SiC in I-4m2, -1% biaxial strain in the (001) plane by PBEsol (remark: doubtful) -> strain-induced change in total energy 2.072 meV per atom
AsIn3Sb2 in Imm2, -0.75% uniaxial strain along [100] by PBE -> strain-induced change in total energy 0.343 meV per atom, uniaxial stress (tension positive) -0.431 GPa
ZnSiN2 (zinc silicon nitride) in R3m, +0.8% biaxial strain in the (0001) plane by PBE+D3(BJ) -> strain-induced change in total energy 1.537 meV per atom, average in-plane normal stress (+ tensile, − compressive) 3.104 GPa
CdHgSTe in R3m, +3% biaxial strain in the (0001) plane by PBE -> strain-induced change in total energy 11.15 meV per atom, average in-plane normal stress (+ tensile, − compressive) 1.845 GPa
Al2GaInO6 in Cm, -2% uniaxial strain along [100] by PBEsol -> strain-induced change in total energy 2.062 meV per atom, uniaxial stress (tension positive) -2.776 GPa
GeSSe, isolated sheet, +2% biaxial strain in its plane by HSE06 (remark: doubtful: it includes the strain energy of another functional's geometry) -> strain-induced change in total energy 18.02 meV per atom
Co6NbTi in P4/mmm, +1% uniaxial strain along [001] by SevenNet-0 (machine-learned potential) -> strain-induced change in total energy 0.336 meV per atom, uniaxial stress (tension positive) 0.869 GPa
Co2Ni3Si10 in I4/mmm, -4.5% biaxial strain in the (001) plane, other dimensions held by GFN1-xTB (tight binding) -> strain-induced change in total energy 55.24 meV per atom, average in-plane normal stress (+ tensile, − compressive) -15.41 GPa